Simulation summary

Q: What does r2SCAN give for CsPrP₄O₁₂ [P2₁, monoclinic]?
A: The EFG Vzz (Cs) is -5.30 ×10²¹ V/m², the EFG asymmetry parameter η at the Cs site is 0.83, the magnitude of CQ(Cs) is 0.440 MHz and the highest-frequency Cs NQR line is 0.087 MHz.

Task: estimate the r2SCAN result for LaPd₂Ge₂ [P4/nmm, tetragonal].
Answer: average Bader volume per La atom 21.6 Å3, average Bader volume per Pd atom 20.1 Å3 and average Bader volume per Ge atom 17.8 Å3

Task: estimate the r²SCAN+rVV10 result for HfGeSe₆ [C2/m, monoclinic].
Answer: average Bader charge of Hf 1.94 e, average Bader charge of Ge 0.59 e and average Bader charge of Se -0.42 e

Task: estimate the HSE06 result for Ra₂Fe₂O₅ [P4/mmm, tetragonal].
Answer: calculated band gap Eg 2.41 eV